Calculated properties

According to revPBE, InAuTe2 (#156) has a density of states within about 0.2 eV of the Fermi level of 0.234 states/eV per atom.

At the r²SCAN+rVV10 level, WTaS2Se2 (#156) (biaxial ε∥ = +1.2%, (0001) plane) shows a density of states within about 0.2 eV of the Fermi level of 0.407 states/eV per atom.

According to PW91, Al2CuPt (#10) (biaxial ε∥ = +3%, (001) plane) has a density of states within about 0.2 eV of the Fermi level of 0.349 states/eV per atom and a mean Fermi velocity of 7.059 10⁵ m/s.

According to BLYP, an isolated sheet of InSbTe3 (remark: doubtful) has a density of states within about 0.2 eV of the Fermi level of 0.073 states/eV per atom.

According to vdW-DF-cx, HfTi2PbO6 (#155) has a density of states within about 0.2 eV of the Fermi level of 0.475 states/eV per atom, a spin polarisation near the Fermi level of 41.23 % and a largest spin moment on one atom of 0.623 μB.

At the PBEsol level, Pd2GeSi (#11) (biaxial ε∥ = +2.4%, (001) plane) shows a density of states within about 0.2 eV of the Fermi level of 0.242 states/eV per atom, an energy relative to the unstrained cell of 10.99 meV/atom and a mean in-plane stress, positive in tension of 4.729 GPa.

According to PBEsol, HfTiNb2N4 (P2/m) (+1% uniaxial strain along [001]) has a density of states within about 0.2 eV of the Fermi level of 0.392 states/eV per atom, an energy relative to the unstrained cell of 1.139 meV/atom and a uniaxial stress, positive in tension of 3.647 GPa.

At the LDA (VWN) level, B2 YMg (#221) shows a density of states within about 0.2 eV of the Fermi level of 1.269 states/eV per atom and a mean Fermi velocity of 2.936 10⁵ m/s.